First-principles data

crystal & symmetry & system & functional & remark & surface energy γ [J m⁻²] \\
\hline
HfTa5Mo4 & P4/mmm & (101) surface, 12.6 Å film & MS-B86bl & doubtful: it includes the strain energy of another functional's geometry & 2.9 \\
Au1 Fe1 Pd2 & P4/mmm & (1 1 0) surface, 3.9 Å film & rMS-RPBEl & doubtful: it includes the strain energy of another functional's geometry & 1.5 \\
Mo4 Pt1 Ta5 & P4/mmm & (1 1 0) surface, 4.6 Å film & HSE06 hybrid DFT & doubtful: it includes the strain energy of another functional's geometry & 2.8 \\
MnRuNiAl & F-43m & (110) surface, 8.2 Å film & HSE06 hybrid DFT & doubtful: it includes the strain energy of another functional's geometry & 2.1 \\